DFT results

According to rev-vdW-DF2, YScNb3C4 in Cm has a mean density of states in a window of roughly ±0.2 eV centred on EF of 0.354 states/eV per atom.